Simulation summary

Calculations on Cl$_\text{C}$–B$_\text{Si}$ in 4H-silicon carbide (P6$_{3}$mc, No. 186) (ground-state structure at each charge state q) with DD-r2SCAN (remark: not checked against measurements) yield a minimum principal component of the elastic dipole tensor for q = 0 (positive = expansive) of 2.7 eV, a middle principal value of the elastic dipole tensor P$_{ij}$ at q = 0 (positive = expands the crystal) of 7.5 eV and an elastic dipole tensor, max. principal value (q = 0, > 0 for expansion) of 13.3 eV.
Calculations on H$_\text{i}$–Ta$_\text{Hf}$ in monoclinic hafnia (P2$_{1}$/c, No. 14) (ground-state structure at each charge state q) with DD-r2SCAN (remark: not checked against measurements) yield a minimum principal component of the elastic dipole tensor for q = 0 (positive = expansive) of -4.8 eV, a middle principal value of the elastic dipole tensor P$_{ij}$ at q = 0 (positive = expands the crystal) of -1.7 eV and an elastic dipole tensor, max. principal value (q = 0, > 0 for expansion) of 0.1 eV.
With HSE06 hybrid DFT, we obtain for Y$_\text{Al}$–Ti$_\text{Al}$ in AlN (aluminum nitride) (ground-state structure at each charge state q) (remark: not checked against measurements) a minimum principal component of the elastic dipole tensor for q = 0 (positive = expansive) of 13.4 eV, a middle principal value of the elastic dipole tensor P$_{ij}$ at q = 0 (positive = expands the crystal) of 26.4 eV and an elastic dipole tensor, max. principal value (q = 0, > 0 for expansion) of 28.1 eV.
Calculations on P$_\text{Si}$–Al$_\text{Si}$ in zircon-type hafnium orthosilicate (ground-state structure at each charge state q) with HSEsol (remark: the supercell may bias an open shell's anisotropy; not checked against measurements) yield a lowest principal value of the elastic dipole tensor for q = +1, E$_{F}$ = E$_{VBM}$ (positive = expansive) of 1.5 eV, an intermediate principal value of the elastic dipole tensor (positive = expansive) for charge state +1, Fermi level at the VBM of 5.8 eV and a largest eigenvalue of the defect force-dipole tensor at charge +1, with the Fermi level at the valence band edge (positive when the defect expands the lattice) of 8.1 eV.
With DD-r2SCAN, we obtain for Ge$_\text{Al}$–C$_\text{Al}$ in alpha-aluminum oxide (R-3c, No. 167) (ground-state structure at each charge state q) (remark: not checked against measurements) a minimum principal component of the elastic dipole tensor for q = 0 (positive = expansive) of -0.5 eV, a middle principal value of the elastic dipole tensor P$_{ij}$ at q = 0 (positive = expands the crystal) of -0.5 eV and an elastic dipole tensor, max. principal value (q = 0, > 0 for expansion) of 5.5 eV.